Computed values

Sn(iPr)(NMe2)3 adsorbed on hydroxylated α-Al2O3(0001), with 15.3 bridging OH per nm², coverage 0.73 per nm², intact | ωB97M-V//r²SCAN+rVV10 (remark: not checked against measurements) | binding energy to the surface (negative if bound) -1.12 eV
H2 adsorbed on Ir(111) with a precoverage of 1.9 CH2CHCH2 nm⁻², surface cell area 1.03 nm² | RPBE//rev-vdW-DF2 (remark: the same calculation in rev-vdW-DF2 missed its lab check on clean surfaces) | ΔE_ads (negative for stable adsorption) 0.02 eV | adsorption energy difference from the bare surface (positive if weaker) -0.01 eV
CH3NCH2 adsorbed on Si/Ti-terminated C54-TiSi2(131) (axes a < b < c) | r²SCAN+rVV10//rev-vdW-DF2 (remark: the same calculation in rev-vdW-DF2 missed its lab check) | ΔE_ads (negative for stable adsorption) -2.39 eV | formation energy taking CH4(g), NH3(g) and H2(g) as reference states 1.10 eV
N2 adsorbed on Ru(0001) with a precoverage of 9.8 NH nm⁻², surface cell area 1.02 nm² | optB88-vdW//rev-vdW-DF2 (remark: the same calculation in rev-vdW-DF2 missed its lab check on clean surfaces; the layer rearranges into a higher form than its reference, and a lower one may exist) | ΔE_ads (negative for stable adsorption) -0.42 eV | adsorption energy difference from the bare surface (positive if weaker) 0.31 eV
tBuNH2 adsorbed on hydroxylated monoclinic HfO2(-111), with 2.3 terminal OH and 2.3 bridging OH per nm², coverage 0.76 per nm², intact | r²SCAN+rVV10 (remark: not checked against measurements) | binding energy to the surface (negative if bound) -1.61 eV
Hf(OEt)4 adsorbed on TiN(111), with a full layer of O in the places of the next N, 0.68 intact molecules per nm² | r²SCAN+rVV10 (remark: not checked against measurements; an idealized termination; counts from the monomer, though the vapour can be largely dimers; at best metastable, as a reacted form is lower in r2SCAN+rVV10; a bond of the surface opens) | binding energy to the surface (negative if bound) -1.97 eV
SiI2 adsorbed on the Si-terminated (10-11) surface of hexagonal MoSi2 | optB88-vdW//rev-vdW-DF2 (remark: the same calculation in rev-vdW-DF2 missed its lab check; the surface itself rearranges) | ΔE_ads (negative for stable adsorption) -2.65 eV | formation energy taking HI(g), SiH4(g) and H2(g) as reference states -2.78 eV
Ru(EtCp)2 adsorbed on AlN(0001), with NH2 on three in four of the top Al atoms and NH3 on the rest, 1.00 intact molecules per nm² | RPBE-D3//r²SCAN+rVV10 (remark: not checked against measurements; the slab has an unscreened polarization field) | binding energy to the surface (negative if bound) -0.72 eV
Co(CO)3(NO) on an a-SiO2 surface with an OH density of 4.1 nm⁻², 0.69 intact molecules per nm² | RPBE-D3//r²SCAN+rVV10 (remark: the same calculation in r2SCAN+rVV10 missed its lab check; one small patch, and a learned potential made the glass; the surface is metastable, as it has a lower form) | binding energy to the surface (negative if bound) -0.56 eV
MeCHO adsorbed on diamond(100)-(2×1), with one H on each dimer atom, 0.99 intact molecules per nm² | HSE06-D3//r²SCAN+rVV10 (remark: not checked against measurements) | binding energy to the surface (negative if bound) -0.24 eV
BCl3 on an isolated monolayer of WSe2, 0.66 intact molecules per nm² | rev-vdW-DF2//r²SCAN+rVV10 (remark: not checked against measurements) | binding energy to the surface (negative if bound) -0.34 eV
CoH(PF3)4/CoAl(110) adsorption system (Al/Co-terminated, 1.9 PF3/nm² preadsorbed), surface cell area 1.6 nm² | RPBE//rev-vdW-DF2 (remark: the same calculation in rev-vdW-DF2 missed its lab check on clean surfaces) | ΔE_ads (negative for stable adsorption) 0.32 eV | adsorption energy difference from the bare surface (positive if weaker) 0.06 eV
CHF3 adsorbed on bare Co(0001), coverage 1.19 per nm², intact | vdW-DF2 (remark: the same calculation in r2SCAN+rVV10 missed its lab check) | binding energy to the surface (negative if bound) -0.17 eV
HNMe2 adsorbed on fluorinated monoclinic ZrO2(-111), with 18.0 F per nm², coverage 0.75 per nm², intact | RPBE-D3//r²SCAN+rVV10 (remark: not checked against measurements; the surface is metastable, as it has a lower form; a bond of the surface opens) | binding energy to the surface (negative if bound) -1.07 eV
HCl/GaAs(110), clean surface, 0.74 intact molecules per nm² | RPA+rSE@PBEsol//r²SCAN+rVV10 (remark: not checked against measurements; at best metastable, as a reacted form is lower in r2SCAN+rVV10) | binding energy to the surface (negative if bound) -0.29 eV
MgCp2 adsorbed on bare bixbyite In2O3(111), 0.56 intact molecules per nm² | r²SCAN+rVV10 in VASP (remark: not checked against measurements; partly dissociated, with a bond stretched by over 18%) | binding energy to the surface (negative if bound) -1.99 eV
atomic H adsorbed on amorphous Si2N2O with 1.7 NH2, 3.4 OH and 3.4 NH per nm², at an adsorbate coverage of 0.85 per square nanometre | r²SCAN+rVV10 (remark: not checked against measurements; one small patch, and a learned potential made the glass; the surface is metastable, as it has a lower form) | binding energy to the surface (negative if bound) -0.17 eV | energy of adsorption from half an isolated H2 molecule 2.16 eV
MeCHO adsorbed on bare β-Mo2N(001), 0.69 intact molecules per nm² | vdW-DF2 (remark: the same calculation in r2SCAN+rVV10 missed its lab check; the surface is metastable, as it has a lower form) | binding energy to the surface (negative if bound) -1.23 eV
MoOCl4/RuO2(110), clean surface, 0.85 intact molecules per nm² | r²SCAN+rVV10 (remark: this method missed its lab check; the slab's magnetism is unchecked; the slab's magnetism is probably much exaggerated; at best metastable, as a reacted form is lower in r2SCAN+rVV10) | binding energy to the surface (negative if bound) -2.51 eV
CH3 adsorbate on Ni-terminated δ-Ni2Si(100) (lattice axes b < a < c) | RPBE//rev-vdW-DF2 (remark: the same calculation in rev-vdW-DF2 missed its lab check) | ΔE_ads (negative for stable adsorption) -1.64 eV | formation energy referenced to gas-phase CH4 and H2 0.73 eV
CO on mono-H-terminated Si(100)-(2×1), both dimer atoms carrying one H each, 0.85 intact molecules per nm² | RPA@PBEsol//r²SCAN+rVV10 (remark: not checked against measurements; at best metastable, as a reacted form is lower in r2SCAN+rVV10) | binding energy to the surface (negative if bound) -0.05 eV
AlMe3 adsorbed on hydroxylated β-Ga2O3(010), with 5.8 terminal OH and 5.8 bridging OH per nm², coverage 0.73 per nm², intact | RPA+rSE@PBEsol//r²SCAN+rVV10 (remark: not checked against measurements; counts from the monomer, though the vapour can be largely dimers; at best metastable, as a reacted form is lower in r2SCAN+rVV10) | binding energy to the surface (negative if bound) -1.48 eV
AlHBr2 adsorbate on Mo(110) | rev-vdW-DF2 (remark: this method missed its lab check; some starts fell apart, so it may be short-lived) | ΔE_ads (negative for stable adsorption) -2.92 eV | formation energy E_f with respect to solid aluminum and gaseous HBr and H2 -4.56 eV
hexafluoroacetylacetone (enol) adsorbed on bare α-MoO3(010), coverage 0.77 per nm², intact | rev-vdW-DF2//r²SCAN+rVV10 (remark: not checked against measurements) | binding energy to the surface (negative if bound) -0.31 eV
AlCl3 adsorbed on fluorinated anatase TiO2(101), with 5.2 terminal F and 5.2 bridging F per nm², coverage 0.86 per nm², intact | HSE06-D3//r²SCAN+rVV10 (remark: not checked against measurements; counts from the monomer, though the vapour can be largely dimers) | binding energy to the surface (negative if bound) -1.07 eV
InCp adsorbed on hydroxylated wurtzite ZnO(0001), with 5.6 bridging OH per nm², coverage 0.92 per nm², intact | r²SCAN+rVV10 (remark: not checked against measurements; partly dissociated, with a bond stretched by over 18%; the slab has an unscreened polarization field; a bond of the surface opens) | binding energy to the surface (negative if bound) -1.40 eV
substrate-free MoS2 monolayer with sulfur vacancies on 1/16 of its top-face S sites and adsorbed H2, 0.72 intact molecules per nm² | RPBE-D3//r²SCAN+rVV10 (remark: not checked against measurements; at best metastable, as a reacted form is lower in r2SCAN+rVV10) | binding energy to the surface (negative if bound) -0.06 eV
EtI adsorbed on bare Cu(111), coverage 1.14 per nm², intact | rev-vdW-DF2 (remark: the same calculation in r2SCAN+rVV10 missed its lab check) | binding energy to the surface (negative if bound) -0.68 eV
AsH3 on OH-terminated 4H-SiC(0001), all top-layer Si dangling bonds capped by OH, 1.02 intact molecules per nm² | HSE06-D3//r²SCAN+rVV10 (remark: not checked against measurements; an idealized termination) | binding energy to the surface (negative if bound) -0.26 eV
Si2Cl6 on an a-InGaZnO4 surface with an OH density of 6.9 nm⁻², 0.86 intact molecules per nm² | RPBE-D3//r²SCAN+rVV10 (remark: not checked against measurements; one small patch, and a learned potential made the glass; the surface is metastable, as it has a lower form; at best metastable, as a reacted form is lower in r2SCAN+rVV10; a bond of the surface opens) | binding energy to the surface (negative if bound) -0.90 eV
AlCl3 on InP(100)(2×2) terminated by P dimers carrying one H per dimer, 0.72 intact molecules per nm² | rev-vdW-DF2//r²SCAN+rVV10 (remark: not checked against measurements; counts from the monomer, though the vapour can be largely dimers) | binding energy to the surface (negative if bound) -1.64 eV
Si2H6 on bare tetragonal rutile SnO2(110), 0.78 intact molecules per nm² | HSE06-D3//r²SCAN+rVV10 (remark: not checked against measurements; depends on the slab's thickness; at best metastable, as a reacted form is lower in r2SCAN+rVV10) | binding energy to the surface (negative if bound) -1.10 eV